DFT results

Hf4 S1 Se6 Te1 [Cm, No. 8], 2D sheet, thickness of 2 layers | rVV10 | energy of cleavage: 0.39 J/m^2
As1 Sb1 Te3 [Pnma, No. 62], 2D sheet, thickness of 3 layers | PET-OMAD-S+D3(BJ) (machine-learned potential) | energy of cleavage: 0.85 J/m^2
Ag1 Cr1 P2 S6 [P2/c, No. 13], 2D sheet, 1-layer | rVV10 (remark: not the ground state) | energy of cleavage: 0.33 J/m^2
Te3 V2 [C2/m, No. 12], 2D sheet, 1-layer | rVV10 | energy of cleavage: 0.44 J/m^2
Te2 V1 [R3m, No. 160], 2D sheet, thickness of 2 layers | r2SCAN+D3(BJ) | energy of cleavage: 0.42 J/m^2
Hf2 Se6 Sn1 [C2/m, No. 12], 2D sheet, 1-layer | rVV10 | energy of cleavage: 0.36 J/m^2
Se2 Si1 [P4̄m2, No. 115], 2D sheet, 1-layer | r2SCAN+D3(BJ) | energy of cleavage: 0.28 J/m^2
ordered In₀.₂₅Ga₀.₇₅Se [Cm, No. 8], 2D sheet, thickness of 2 layers | HSE06+D3 | energy of cleavage: 0.19 J/m^2